r²SCAN+rVV10, quasi-harmonic to first order gives monoclinic Bi$_4$As$_3$Se (Pm, monoclinic) a direction-averaged linear expansion coefficient α$_L$(300 K) computed with the r2SCAN functional of 16.7 ppm/°C, a mean α$_L$ (r²SCAN, 300–1000 K) of 16.9 ppm/°C, a thermodynamic Gruneisen parameter γ$_{th}$ at T = 300 K from the r2SCAN meta-GGA of 1.48 and a thermal pressure coefficient αK_T at 300 K calculated with r²SCAN of 2.18 MPa/K.
DFT-r2SCAN gives LiAu5Zn2 (Pbam) a magnetic moment per atom of 0.00 μ_B/atom.
DFT-r2SCAN gives monoclinic Sc$_6$AsS$_3$ (C2/m, monoclinic) a weighted surface energy γ̄ (Wulff shape) of 0.778 J/m², a surface area fraction of the dominant form on the equilibrium crystal shape of 67 %, a flatness of the crystal's equilibrium form of 1, an elongation of the Wulff polyhedron of 1.02, an ECS sphericity of 0.81 and an E$_f$ of a 5 nm nanoparticle of -1.411 eV atom⁻¹.
DFT-r2SCAN gives a (1 0 2) slab of orthorhombic ZnRuTm (Pnma, orthorhombic) a work function Φ of 3.76 eV.